According to TASK, substitutional Al at a Si dangling-bond site back-bonded to three N atoms near the SiO$_{2}$/Si$_{3}$N$_{4}$ interface (d$_{int}$ = 2.0 Å (in a-Si$_{3}$N$_{4}$, from interface #1)) (remark: one site in one model; the glass itself may hold the carrier; the same calculation in HSE06 missed its lab check) has a trap energy E$_{T}$ − E$_{V}$ for the -1/-3 transition, with respect to the a-Si$_{3}$N$_{4}$ valence band of 3.86 eV.